When elemental rhodium [P63/mmc] is calculated with PBE, the lowest optical phonon at the zone centre (negative if imaginary) is 88.85 cm⁻¹.
When Al1 Ga1 In1 Sb3 [Imm2] (ε_biax = +2% in the (100) plane, all other strains zero) is calculated with PBEsol, the lowest optical phonon at the zone centre (negative if imaginary) is 43.52 cm⁻¹.
We ran PET-OMat-S (machine-learned potential) on C1 Si2 Sn1 [Pmm2] and found that its lowest optical phonon at the zone centre (negative if imaginary) is 137.0 cm⁻¹.
We ran PET-MAD-S 1.6 (machine-learned potential) on beta-elemental tin and found that its lowest optical phonon at the zone centre (negative if imaginary) is 40.09 cm⁻¹.
We ran SevenNet-l3i5 (machine-learned potential) on tetragonal barium metatitanate [P4mm] (-2% [100] uniaxial strain) and found that its lowest optical phonon at the zone centre (negative if imaginary) is -175.7 cm⁻¹.
When Hf1 O6 Pb1 Ti2 [R32] is calculated with SevenNet-0 (machine-learned potential), the lowest optical phonon at the zone centre (negative if imaginary) is -207.9 cm⁻¹.
We ran r2SCAN on hafnium(III) nitride [P63/mmc] (+1.6% [0001] uniaxial strain, lateral dimensions fixed) and found that its lowest optical phonon at the zone centre (negative if imaginary) is 134.8 cm⁻¹.
When Ag1 Tl1 [P4/mmm] is calculated with PBE, the lowest optical phonon at the zone centre (negative if imaginary) is 72.86 cm⁻¹.
We ran r2SCAN on O8 Sn3 Ti1 [Immm] (-4.5% [100] uniaxial strain) and found that its lowest optical phonon at the zone centre (negative if imaginary) is 105.5 cm⁻¹.
We ran r2SCAN on LaB2 [I4/mmm] (on the lattice of LaC2) and found that its lowest optical phonon at the zone centre (negative if imaginary) is 134.2 cm⁻¹.
We ran PW91 on Al1 C2 Hf1 [R-3m] and found that its lowest optical phonon at the zone centre (negative if imaginary) is 174.2 cm⁻¹.
We ran PBEsol on Li2NaPb [Fm-3m] and found that its lowest optical phonon at the zone centre (negative if imaginary) is 132.7 cm⁻¹.
When Hf2 S6 Zr1 [R-3] (+1% (0001) biaxial strain) is calculated with SevenNet-0+D3(BJ) (machine-learned potential), the lowest optical phonon at the zone centre (negative if imaginary) is 62.66 cm⁻¹.
We ran SevenNet-0 (machine-learned potential) on F5 In4 Li1 [R-3m] and found that its lowest optical phonon at the zone centre (negative if imaginary) is -174.4 cm⁻¹.
When Cu1 In1 K1 [F-43m] is calculated with SevenNet-0 (machine-learned potential), the lowest optical phonon at the zone centre (negative if imaginary) is 56.60 cm⁻¹.
We ran MACE-MPA-0 (machine-learned potential) on Cd1 Co2 O3 [I-4m2] (remark: not the ground state) and found that its lowest optical phonon at the zone centre (negative if imaginary) is 70.20 cm⁻¹.